Simulation summary

trigonal CGe7(11-20) (P3m1), 3.8-Å-thick slab / PBEsol / mean nearest-neighbour (NN) spacing: 2.229 Å / vertical distance between the film's topmost and bottommost nuclei: 2.769 Å / minimum interatomic distance: 1.899 Å
cubic Co4ScTi (F-43m), Ta_Ti, substitution level 1/4 / PBE / N(E) within ~0.4 eV of EF: 1.316 states/eV per atom / spin polarization near the Fermi level: -31.90 % / total spin magnetic moment of the cell: 9.961 μ_B / highest spin moment of any atom: 0.832 μ_B
ZnSiS3 (Cc) / PBEsol (remark: doubtful) / hole effective mass mh* harmonically averaged over directions: 1.369 m_e
triclinic Ge5PbSi3Sn (P1) / GFN1-xTB (tight binding) / volume per atom: 25.4 Å³ per atom
ThCr2Si2-type As2BaPd2(100) (I4/mmm), 6.8-Å-thick slab / PBE / mean nearest-neighbour (NN) spacing: 2.688 Å / vertical distance between the film's topmost and bottommost nuclei: 4.670 Å / minimum interatomic distance: 2.480 Å
monoclinic ordered Zr0.5Ti0.5Si(010) (P21/m), 5.5-Å-thick slab / BLYP (remark: doubtful: it includes the strain energy of another functional's geometry) / surface energy per unit area: 1.30 J/m²
orthorhombic AlAsGaIn2P3 (Amm2) / PBEsol / electron effective mass: 0.09 m_e
Sc2InAlGaN5 (Imm2) / PBEsol (remark: doubtful: the cell and its end members may not have kept one structure) / energy relative to the composition-weighted average of Sc2InAl2N5 and Sc2InGa2N5 in their Imm2 forms: 3.687 meV atom⁻¹
BiSb3Te6, V_Te⁰ (site 1 of 6) in a sheet, supercell size: 20 atoms / PBEsol (remark: doubtful) / EA: 4.37 eV
α-Ga2O3 (R-3c), (0001) surface, 9.0 Å film / PBEsol / EA: 4.07 eV [expt.: Ga2O3 (C2/m): electron affinity 4 eV (approximate)]
Mo4S5Se3 (P3m1), Sb substituting for Se (site 3 of 3), 1 in 9 / LDA / computed E_gap (HOMO-LUMO): 0.000 eV
cubic F6NbZr (Fm-3m) / r2SCAN (remark: doubtful) / N(E) within ~0.4 eV of EF: 0.834 states/eV per atom